We ran r²SCAN+rVV10 on the reaction SiH3Cl(g) → SiH2Cl* + H* (dissociative adsorption) at the two atoms of the upper terrace's last dimer (bare Si and bare Si) on 2×1-reconstructed Si(001) with rebonded SB steps, otherwise H-terminated (4.73 nm² supercell) and found that its d(Si–Si) at the TS (bond formed) is 3.03 angstrom, its R(H-Si) in the transition-state geometry, new bond is 1.68 angstrom, its TS bond length of the Si–H bond that is cleaved is 1.61 angstrom and its lower bound on ν_imag at the transition state is 137 cm^-1.